Formula & Symmetry & System & Functional & Remark & Result \\
\hline
TiOs2Sn & Fm-3m & - & r2SCAN meta-GGA & - & cell volume per atom 15.5 A^3/atom \\
Ir$_{4}$Sb$_{3}$AsTe$_{4}$ & Cm & - & HSE06 hybrid DFT & - & enthalpy of formation -0.59 eV/atom \\
TiCuAl & Imma & - & optB86b-vdW & - & N(E) within ~0.2 eV of E$_{F}$ 0.826 states/eV per atom; electron spin polarization in an energy window around E$_{F}$ -17.81 %; max. atomic spin moment m$_{s}$ 0.708 μ_B \\
NbS$_{2}$IBr & P$\bar{1}$ & - & r²SCAN+D3(BJ) & - & unit-cell parameter a 6.613 Å; b lattice parameter 6.802 Å; unit-cell edge length c 7.668 Å; crystal density 4.543 g/cm^3; average nearest-neighbor distance 2.439 Å \\
Ge$_{3}$Si$_{2}$C & I$\bar{4}$m2 & - & PBEsol+D3(BJ) & doubtful: it includes the strain energy of another functional's geometry & enthalpy of formation 0.38 eV/atom \\
Y$_{2}$ScAlN$_{4}$ & Pmmm & - & MACE-MPA-0+D3(BJ) (machine-learned potential) & - & lowest zone-center optical phonon frequency (negative if imaginary) -332.8 cm^-1 \\
MgTe & Fm-3m & +1% biaxial strain in the (001) plane & r2SCAN meta-GGA & - & strain-induced change in total energy 1.679 meV per atom; average in-plane normal stress (+ tensile, − compressive) 1.004 GPa \\
ScAlPAs & Cm & - & HISS+SOC & - & calculated E$_{g}$ 2.27 eV \\
MoSiC$_{2}$ & P6$_{3}$mc & - & HSE06 hybrid DFT & - & N(E) within ~0.2 eV of E$_{F}$ 0.216 states/eV per atom \\
Cs$_{3}$RbAu$_{2}$P$_{2}$ & Pm & +3% biaxial strain in the (001) plane & r2SCAN meta-GGA & without LO-TO splitting & highest optical phonon frequency at Γ 287 cm^-1 \\
Mn7S3Te4 & Imm2 & on the lattice of Zn7S3Te4 & HSE06 hybrid DFT & - & net magnetic moment μ 2.50 μB per atom \\
Lu$_{3}$Ni$_{2}$Au & P4/mmm & - & BEEF-vdW & - & incompressibility 89 GPa \\
CaIn$_{2}$PbBr$_{6}$ & R3 & - & PET-OMat-S (machine-learned potential) & - & cell volume per atom 38.1 A^3/atom \\
In2Al2AsSb3 & P3m1 & - & TASK & - & hole effective mass m$_{h}$* harmonically averaged over directions 0.180 mₑ \\
ZnIn$_{2}$Cl$_{4}$ & C2/m & - & r2SCAN meta-GGA & - & hole effective mass m$_{h}$* harmonically averaged over directions 1.140 mₑ \\
SrPb2F6 & Immm & - & N12 & - & direction-averaged optical dielectric constant 2.793; n$_{avg}$ (long-wavelength limit, mean over directions) 1.671 \\